DFT results

## formation of Ru(SiClF₂)Cl(CO)₃ from RuCl₂(CO)₃ and SiF₂ via gas-phase insertion
transition-state theory with Eckart tunneling on PBE0-D3(BJ)//ωB97X-D3(BJ) (ωB97X-V for some structures) results
remark: the same calculation in ωB97M-V missed its lab check on rates; in ωB97M-V at 300 °C it's limited by collisions, so only an upper bound; part of the path wasn't followed, so the barrier may be higher; overstated, as the saddle lies below the reactants; may be far slower at low pressure
log10(k∞/cm³ molecule⁻¹ s⁻¹) at 100 °C: -9.5
log10(k∞/cm³ molecule⁻¹ s⁻¹) at 200 °C: -9.5
log10(k∞/cm³ molecule⁻¹ s⁻¹) at 300 °C: -9.4
log10(k∞/cm³ molecule⁻¹ s⁻¹) at 400 °C: -9.4

## amorphous indium gallium zinc oxide with an atomic ratio of In:Ga:Zn = 3:2:1, O atom (bonded to 2 In and 1 Ga; 3.92 Å from the defect) at an O vacancy (charge 0; the missing O was bonded to 1 In, 1 Ga and 1 Zn; nearest metals Zn at 2.1 Å, In at 2.3 Å, Ga at 2.5 Å, Ga at 2.6 Å and Zn at 3.2 Å)
DFT (r2SCAN) results
remark: such values missed their lab check; a learned potential made the glass
C_Q(¹⁷O): -3.40 MHz
quadrupole asymmetry parameter η: 0.73

## Ga-substituted Pbca Hf₀.₂₅Zr₀.₇₅O₂ (antipolar orthorhombic), Ga/(all cations) = 6.25%, compensating O vacancy site fraction = 1.56%, no applied stress, one SQS realization with cell contents Zr₂₃Hf₇Ga₂O₆₃
DFT (LDA) results
remark: not checked against measurements
smallest of the three pseudocubic lattice parameters: 4.970 angstrom
intermediate axis length of the pseudocubic unit cell: 5.024 angstrom
longest pseudocubic axis: 5.181 angstrom

## rock-salt lead(II) selenide, interstitial nitrogen (Nᵢ), using elemental reference phases for the atomic chemical potentials
r2SCAN+rVV10 with HSE06 band edges results
remark: a lower state may be missing; not checked against measurements
formation energy (EF = Eg/2): 2.80 eV
stable charge state q at midgap EF: -1 e

## amorphous oxide of Ga and Zn in the atomic ratio 1:1, Ga atom (neighbours O at 1.82, 1.90, 1.98 and 2.25 Å; H at 1.67 Å; nearest metal Zn at 2.87 Å; 1.67 Å from the defect) at an O vacancy holding two H (charge 0; as two H on metals; the missing O was bonded to 2 Ga and 1 Zn; nearest metals Ga at 1.8 Å, Zn at 2.0 Å, Zn at 3.0 Å, Zn at 3.1 Å and Ga at 3.2 Å)
LAK on r2SCAN geometries results
remark: such values missed their lab check; a learned potential made the glass; includes a lasting rearrangement of the glass
⁷¹Ga QCC (C_Q): -16.2 MHz
quadrupole asymmetry parameter η: 0.55

## fluorinated monoclinic HfO2(-111), with 18.3 F per nm², reaction Hf(en)* + 4 F* → Hf vacancy + HfF4(en)(g) (en = ethylenediamine) at a top Hf atom (originally bonded to 6 F; already out on the surface, 6.3 Å from its lattice site), in a rebuilt form of the surface, 1.31 nm² cell
rev-vdW-DF2//r2SCAN+rVV10 results
remark: not checked against measurements; includes a rearrangement of the surface; the surface has many rebuilt forms, and lower ones may exist; the surface is metastable, as it has a lower form
E_des of the etch product: 2.91 eV

## [Pt(HSO₄)(H₂O)₃]⁺(aq), square planar, singlet, ligand bound by 1 sulfuryl O, protonated at sulfuryl O; ligand, in any protonation state: sulfate
ωB97M-V/SMD//B3LYP-D4 with no outer waters results
highest occupied MO energy: -10.216 eV
lowest virtual orbital energy εL (possibly a diffuse state): 0.097 eV
continuum solvation free energy ΔG_solv: -452.8 kJ mol⁻¹
dipole moment in the center-of-mass frame: 21.37 D

## amorphous phase of GeO₂, one NH3 molecule, guest in the most stable position of one cell, its centre 2.58 Å from the nearest atom of the empty glass, nearest guest–host pair N–Ge at 2.02 Å
rev-vdW-DF2 on r2SCAN+rVV10 geometries results
remark: not checked against measurements; a learned potential made the glass
ΔE_sol (free gas → dissolved state, negative if exothermic): -1.77 eV